r2SCAN+rVV10 gives ordered Ge$_{0.5}$Si$_{0.5}$CrTe$_{3}$ [No. 146] a mean atomic volume of 28.1 Å3/atom.

MACE-MPA-0 (machine-learned potential) gives PtSeTe [No. 156] (-2.4% uniaxial deformation along [11$\bar{2}$0]) (remark: doubtful: it relaxed to a cell whose proportions differ from the given one's by over 8%) a mean atomic volume of 23.8 Å3/atom.

GGA-PBE gives ordered GaP$_{0.25}$As$_{0.25}$Sb$_{0.5}$ [No. 6] (-2.4% uniaxial deformation along [100]) a mean atomic volume of 25.7 Å3/atom.

r²SCAN predicts that Cd$_{3}$Al$_{2}$SnO$_{8}$ (cadmium aluminum tin oxide) [No. 8] has a mean atomic volume of 12.2 Å3/atom.